First-principles data

BaCaMgTe3 in Cmcm, +3% (100) biaxial strain; r2SCAN; distance from barium to the furthest atom in its first coordination sphere 3.606 Å; relative change in the (100) interplanar spacing -1.519 %
BaZnTe2O7 in Ama2, -2% biaxial strain in the (001) plane; HSE06; distance from barium to the furthest atom in its first coordination sphere 2.964 Å; relative change in the (001) interplanar spacing 0.780 %
BaSrCaFeO5 in Imm2, under 8 GPa; PBEsol; distance from barium to the furthest atom in its first coordination sphere 2.836 Å; dilatation ΔV/V -6.323 %
BaSiP2O8 in C2/m, uniaxial strain ε = -2% along [010]; r2SCAN; distance from barium to the furthest atom in its first coordination sphere 2.946 Å; mean lateral strain ε_lat 0.811 %
Ba2Ag5LaSe5S in Cm, +0.5% (010) biaxial strain; r2SCAN; distance from barium to the furthest atom in its first coordination sphere 3.367 Å; relative change in the (010) interplanar spacing -0.394 %
Ba2GeSe4 in Ama2, -0.8% biaxial strain in the (001) plane; r2SCAN; distance from barium to the furthest atom in its first coordination sphere 3.899 Å; relative change in the (001) interplanar spacing 0.604 %
Ba3Sr3As2PBr3 in Cm, +2.4% (010) biaxial strain; r2SCAN; distance from barium to the furthest atom in its first coordination sphere 3.620 Å; relative change in the (010) interplanar spacing -1.425 %
BaO3 in Aea2; r2SCAN; distance from barium to the furthest atom in its first coordination sphere 2.991 Å